A manganese interstitial in ordered Ga₀.₂₅Al₀.₇₅P (P-43m, cubic) (ordered alloy) was studied in DFT-r2SCAN, where its distance from the Mn atom to its nearest neighbour, P (charge +2) equals 2.40 Å, its distance from the Mn atom to its nearest neighbour, P (charge +1) equals 2.39 Å and its distance from the Mn atom to its nearest neighbour, P (charge 0) equals 2.37 Å.
the dissociation of adsorbed H₂ into 2 H adatoms on Ir(111) with CO preadsorbed at 7.8 nm⁻² (slab area 1.03 × 10⁻¹⁴ cm² per cell) was studied in harmonic transition-state theory on rev-vdW-DF2 (remark: this method missed its lab check on clean surfaces' barriers; DFT didn't follow the whole path), where its log10 of the forward rate constant in s⁻¹ (200 °C) equals 9.3, its log10 of the forward rate constant in s⁻¹ (300 °C) equals 9.6, its log10 of the forward rate constant in s⁻¹ (400 °C) equals 9.8, its log10 of the backward rate constant in s⁻¹ (300 °C, per site at unit coverages) equals 6.6 and its log10 of the reaction probability per collision from the gas (300 °C, if the layer doesn't block it) equals -2.5.
An O atom (in C2H3O2; bonded to C, and to 2 Y of the surface) of reacted acetic acid (split into C2H3O2 (on Y) and H (on O)) on surface-hydroxylated bixbyite-structured Y₂O₃(111) bearing 3.1 bridge-bonded OH per nm² (coverage 0.52 × 10¹⁴ cm⁻²) was studied in r²SCAN ΔSCF on r²SCAN+rVV10 geometries (remark: not checked against measurements; other products may be lower), where its core-level O 1s binding-energy shift (relative to O bonded to C in gaseous AcOH) equals -2.30 eV, its initial-state part of the O 1s shift (relative to O bonded to C in gaseous AcOH) equals -0.54 eV and its final-state (screening) part of the O 1s shift (relative to O bonded to C in gaseous AcOH) equals -1.76 eV.
Within BEEF-vdW + harmonic transition-state theory on rescaled rev-vdW-DF2 geometries and vibrations, F out-diffusion at the Pd(111) surface (the most weakly bound atom of an adsorbed layer of 5.0 F atoms/nm² (3 per cell), with the others left on the surface, from its most stable site 2.15 to 4.3 Å deep to that on the surface) (remark: not checked against measurements; a host atom moved far off its site; the saddle leads to a state with a displaced host atom) is found to have a log10 of the rate constant in s⁻¹ (200 °C) of 7.4, a log10 of the rate constant in s⁻¹ (300 °C) of 8.4 and a log10 of the rate constant in s⁻¹ (400 °C) of 9.1.